Computed values

When CH3* on Mo(111) (1.2 nm² cell) is calculated with rev-vdW-DF2, the coverage-averaged adsorption energy at 0.8/nm², per adsorbate, negative when stable is -2.44 eV, the coverage-averaged adsorption energy at 3.3/nm², per adsorbate, negative when stable is -2.48 eV, the coverage-averaged adsorption energy at 5.8/nm², per adsorbate, negative when stable is -2.46 eV, the coverage-averaged adsorption energy at 7.5/nm², per adsorbate, negative when stable is -2.39 eV, the coverage-averaged adsorption energy at 9.2/nm², per adsorbate, negative when stable is -2.23 eV and the coverage-averaged adsorption energy at 10.0/nm², per adsorbate, negative when stable is -2.11 eV.

We ran RPBE//r²SCAN+rVV10 on HfCl4 adsorbed on pristine TiC(100) (1.21 nm² cell) (remark: not checked against measurements) and found that its non-dissociative adsorption energy (negative if bound) is -0.77 eV.

We ran transition-state theory on HSE06-D3(BJ)//r²SCAN+rVV10 on the reaction O-H* + Ru(EtCp)(NC4H4) → O-Ru(NC4H4)* + EtCpH (Ru(EtCp)(NC4H4) = (ethylcyclopentadienyl)(pyrrolyl)ruthenium) on a-Ta2O5 with a surface OH coverage of 4.7 per nm² (1.27 nm² cell, gas at 10 Pa) (remark: r2SCAN+rVV10 missed its lab check on sticking probabilities; one patch of a glass that a learned potential made; the slab has a lower form; with estimated vibrations) and found that its lg(k/s⁻¹) for the reaction starting from the adsorbed state, 250 °C is -10.3.

When C diffusing interstitially in Ir (path: the lowest for long-range travel) is calculated with DFT (PBEsol), the migration energy is 1.70 eV.

When the inelastic electron–Co2(CO)8 collision yielding the cation Co(CO)4⁺ and the anion Co(CO)4⁻ in the gas phase is calculated with PBE0-D3(BJ)//ωB97X-D3(BJ) (remark: not checked against measurements; a ground state's spin is unsure), the thermodynamic energy threshold E_thr at 0 K is 5.73 eV.

When GaN (hexagonal, P63mc) with 6.25% Sn occupancy on the Ga site (2.7×10²¹ cm⁻³) (periodic array of neutral dopants, at the undoped r2SCAN lattice, no spin-orbit coupling) is calculated with r2SCAN meta-GGA (remark: not checked against measurements), the cell volume times rms matrix element of the dopant potential between conduction states separated by 0.61 Å⁻¹ and lying 1.21 eV from the band edge is 100 eV Å³.

We ran scalar-relativistic MP2 on a neutral S atom interacting with a neutral Zn atom in vacuum (lowest electronic state found, classical scattering by the repulsive part of the potential, by centre-of-mass energy) (remark: not checked against measurements) and found that its MTCS at 100 eV is 3.04 Å², its MTCS at 300 eV is 1.81 Å², its MTCS at 1000 eV is 0.959 Å² and its MTCS at 3000 eV is 0.453 Å².

When dissociative ionization of gaseous GaI by electron impact to form Ga⁺ + I + 2 e⁻ is calculated with CCSD(T)//ωB97X-D3(BJ) (remark: not checked against measurements), the thermodynamic energy threshold E_thr at 0 K is 9.35 eV.